- ReGaGe [I4mm]: r²SCAN density of states at the Fermi level with spin-orbit coupling 0.006 per eV per atom
- HfTiSbP [P-6m2]: r²SCAN density of states at the Fermi level with spin-orbit coupling 0.28 per eV per atom
- Y<sub>2</sub>CuAl<sub>3</sub> [Cm]: r²SCAN (remark: metallic, and in good metals electrons carry most of the heat) κ<sub>e</sub> (Wiedemann–Franz, 300 K) 16 W m-1 K-1, B/G ratio 1.44, longitudinal elastic wave velocity (v<sub>l</sub>) 5.97 km s⁻¹, sound velocity v<sub>T</sub> (shear mode) 3.58 km s⁻¹, average acoustic velocity 3.97 km s⁻¹, θ<sub>Debye</sub> 433 K, amorphous limit of the lattice thermal conductivity 0.98 W m-1 K-1
- ScCo4Sn [F-43m]: r²SCAN density of states at the Fermi level with spin-orbit coupling 0.96 per eV per atom
- LaRhCuSi2 [I-4m2]: r²SCAN electron occupation of the 3d subshell per copper atom 9.7, Cu 3d-band center vs. E<sub>F</sub> (occupied states) -3.55 eV, electron occupation of the 3p subshell per silicon atom 3.0, Si 3p-band center vs. E<sub>F</sub> (occupied states) -3.30 eV
- Ca<sub>4</sub>PbSn [P4/mmm]: r²SCAN shifted to the HSE06 gap n(0) 3.22, high-frequency dielectric constant 10.4, index of refraction n for 589 nm light 3.21, long-wavelength birefringence 0.001, birefringence (λ = 589 nm) 0.091, lowest photon energy with direct absorption coefficient α<sub>dir</sub> ≥ 1 μm⁻¹ 1.17 eV
- CmB3O6 [C2/c]: r²SCAN calculated E<sub>g</sub>^SOC 3.89 eV
- LiTi<sub>2</sub>(AsO<sub>4</sub>)<sub>3</sub> [R-3c]: r²SCAN r2SCAN-calculated gap in the absence of spin-orbit effects 2.95 eV
- Ag2AuIn [F-43m]: r²SCAN electron occupation of the 4d subshell per silver atom 9.8, Ag 4d-band center vs. E<sub>F</sub> (occupied states) -5.02 eV, electron occupation of the 5d subshell per gold atom 9.7, Au 5d-band center vs. E<sub>F</sub> (occupied states) -4.82 eV, electron occupation of the 5s subshell per indium atom 1.4, In 5s-band center vs. E<sub>F</sub> (occupied states) -6.13 eV
- Fr2LiH3 [Cmcm]: r²SCAN+rVV10 shifted to the HSE06 gap lowest photon energy with direct absorption coefficient α<sub>dir</sub> ≥ 1 μm⁻¹ 3.79 eV, calculated absorption threshold measured from the band-gap energy 0.07 eV, lowest photon energy with direct absorption coefficient α<sub>dir</sub> ≥ 10 μm⁻¹ 4.03 eV, optical absorption coefficient for vertical transitions at a wavelength of 589 nm 0.00 per μm, ideal solar conversion efficiency of a 0.5 micron thick PV cell without phonon-assisted absorption 0.3 %
- Y5PTe4 [I4/mmm]: r²SCAN+rVV10 interband contribution to ε<sub>2</sub> at 0.5 eV 17, interband contribution to ε<sub>2</sub> at 0.75 eV 11, interband contribution to ε<sub>2</sub> at 1 eV 7.7, interband contribution to ε<sub>2</sub> at 1.25 eV 7.6, interband contribution to ε<sub>2</sub> at 1.5 eV 6.7, interband contribution to ε<sub>2</sub> at 2 eV 5.2
- CaRu<sub>2</sub>GaP [I4mm]: r²SCAN volume per atom 17.0 A^3/atom